Computed values

With DFT (r2SCAN), we obtain for TiAg5 [Cmmm] a heat of formation of 0.10 eV atom⁻¹.
With hybrid DFT (HSE06), we obtain for Cr2 Ti1 V5 [I4/mmm, No. 139] a heat of formation of 0.32 eV atom⁻¹.
With rev-vdW-DF2, we obtain for tellurium disulfide [P212121, No. 19] a heat of formation of 0.07 eV atom⁻¹.
With DFT-LDA, we obtain for BaP3 [P21/c] a heat of formation of -0.72 eV atom⁻¹.
With optB86b-vdW, we obtain for Al5 Nb1 Pt1 Ru5 [I-4m2, No. 119] a heat of formation of -0.73 eV atom⁻¹.
With r²SCAN+rVV10, we obtain for Ca1 Co1 S6 Sr2 [P21/c, No. 14] a heat of formation of -1.47 eV atom⁻¹.
With PET-MAD-S 1.6 (machine-learned potential), we obtain for copper cadmium germanium sulfide [Aem2, No. 39] a heat of formation of -0.53 eV atom⁻¹.
With DFT-LDA, we obtain for Cu1 Ge2 Se1 Te2 [Imm2, No. 44] (remark: doubtful: it includes the strain energy of another functional's geometry) a heat of formation of 0.01 eV atom⁻¹.
Calculations on Al2 Co8 Ta1 W1 [P3m1, No. 156] with hybrid DFT (HSE06) (remark: doubtful: it includes the strain energy of another functional's geometry) yield a heat of formation of 0.02 eV atom⁻¹.
With DFT (r2SCAN), we obtain for ordered GaP0.75Sb0.25 [I-42m, No. 121] a heat of formation of -0.40 eV atom⁻¹.
Calculations on O6 Sb1 Sr1 V1 [P-1, No. 2] (P-1 chemical order, 67% hetero-pairs) with DFT (PBEsol) yield a heat of formation of -2.24 eV atom⁻¹.
Calculations on As2 Ga3 In1 P2 [Cm, No. 8] with r²SCAN+D3(BJ) (remark: doubtful: it includes the strain energy of another functional's geometry) yield a heat of formation of -0.44 eV atom⁻¹.
With DFT (r2SCAN), we obtain for Cd1 Mn1 O5 Sr2 [Immm, No. 71] (remark: not the ground state) a heat of formation of -2.21 eV atom⁻¹.
With WC, we obtain for Ba1 O12 Sr3 Zr4 [P-42m, No. 111] (remark: doubtful: it includes the strain energy of another functional's geometry) a heat of formation of -3.38 eV atom⁻¹.
With DFT (r2SCAN), we obtain for Au3 Ni1 Sn3 [R-3, No. 148] a heat of formation of 0.03 eV atom⁻¹.
With r²SCAN+D3(BJ), we obtain for C8H4N2Se2 [P21/c, No. 14] a heat of formation of 0.11 eV atom⁻¹.
Calculations on Ba2 In7 Li1 [P-4m2, No. 115] with DFT (PBEsol) yield a heat of formation of -0.41 eV atom⁻¹.
With HSE06+D3(BJ), we obtain for C20H28Cl2O4 [P21/c] a heat of formation of -0.26 eV atom⁻¹.
With DFT-LDA, we obtain for Cu2 Hg1 S2 Se2 Sn1 [C2, No. 5] (remark: doubtful: it includes the strain energy of another functional's geometry) a heat of formation of -0.33 eV atom⁻¹.
With vdW-DF, we obtain for La2 Si3 V2 [C2/m, No. 12] (remark: doubtful: it includes the strain energy of another functional's geometry) a heat of formation of -0.25 eV atom⁻¹.
Calculations on ordered Ge0.5Sn0.5Te2 [Cmc21, No. 36] with BEEF-vdW (remark: doubtful: it includes the strain energy of another functional's geometry) yield a heat of formation of -0.04 eV atom⁻¹.
With DFT (r2SCAN), we obtain for Cd4 Se2 Sn3 Te5 [R3m, No. 160] (remark: doubtful: it includes the strain energy of another functional's geometry) a heat of formation of -0.38 eV atom⁻¹.
Calculations on Fe2PdNi5 [Pmmm] with DFT (PBEsol) yield a heat of formation of -0.06 eV atom⁻¹.
With DFT (PBEsol), we obtain for Ga1 Pt1 Ti4 [I422, No. 97] a heat of formation of -0.46 eV atom⁻¹.
With hybrid DFT (HSE06), we obtain for PbHgZnSe3 [P3m1] a heat of formation of -0.47 eV atom⁻¹.
Calculations on Sr4MgTe5 [I4/mmm] with MACE-MPA-0 (machine-learned potential) yield a heat of formation of -1.53 eV atom⁻¹.
Calculations on Ni1 Pd1 Pt2 Si4 [Pm, No. 6] with LAK (remark: doubtful: it includes the strain energy of another functional's geometry) yield a heat of formation of -0.46 eV atom⁻¹.
Calculations on Au4Ag3In3Sn2 [R3m] with DFT (PBEsol) yield a heat of formation of -0.09 eV atom⁻¹.
Calculations on N5 Nb2 Ta2 V1 [P-6m2, No. 187] with PET-OMAD-S (machine-learned potential) yield a heat of formation of -1.33 eV atom⁻¹.
With hybrid DFT (HSE06), we obtain for As1 Cs1 Na2 O4 [I-42m, No. 121] a heat of formation of -1.75 eV atom⁻¹.
With SevenNet-l3i5 (machine-learned potential), we obtain for K4 Ni1 Pt1 Se4 [Cm, No. 8] a heat of formation of -0.86 eV atom⁻¹.
Calculations on Bi2 Mg1 Sr2 [Cmc21, No. 36] with DFT-LDA (remark: doubtful: it includes the strain energy of another functional's geometry) yield a heat of formation of -0.90 eV atom⁻¹.